DFT results

## α-zirconium (0001) surface [P6₃/mmc], film 5.2 angstroms in thickness
PBEsol results
surface energy: 1.69 J/m2
observed: Zr (α (hcp), P63/mmc): mean surface energy = 1.9 J/m²

## WTa₃N₄ [P6̄m2], neutral v_Ta defect (site 1 of 2), calculated in a cell of 32 atoms
MS2 results
density of states within about 0.4 eV of the Fermi level: 0.225 states/eV per atom

## ordered Ga₀.₅Al₀.₅N [Pmc2₁]
PBE results
calculated band gap: 2.86 eV

## rock-salt hafnium mononitride, S_N defect, 1/27 substitution
r2SCAN results
density of states within about 0.4 eV of the Fermi level: 0.291 states/eV per atom

## C-type lutetium pyrosilicate (110) surface, film 10.6 angstroms in thickness
revPBE results
electron affinity: 1.94 eV

## WSiGe (010) surface [Cmmm], film 4.0 angstroms in thickness
r2SCAN results
work function: 4.52 eV

## GeSb2Te4 [R-3m]
PBEsol results
density of states within about 0.4 eV of the Fermi level: 0.464 states/eV per atom

## Al₃GaPAs₃ [R3m], Si_Ga defect, 1/4 substitution
PBE results
lattice constant a: 4.023 Å
lattice constant c: 39.04 Å
mean distance from the doped site to its 4 nearest neighbours: 2.367 Å
change in volume per atom: -0.361 %

## ordered W₀.₆Mo₀.₄ [C2/m]
r2SCAN results
density of states within about 0.2 eV of the Fermi level: 0.454 states/eV per atom

## InLa₆Mg [Cm]
PBE results
density of states within about 0.4 eV of the Fermi level: 1.356 states/eV per atom

## InGa2As3 [I-4m2], (100) surface, 10.4 Å film
rVV10 results
electron affinity: 4.46 eV

## InSbSeTe₂ [Cm], neutral v_Sb defect (site 1 of 2), 30-atom supercell, elemental reference states
MACE-MPA-0+D3(BJ) (machine-learned potential) results
formation energy: 1.42 eV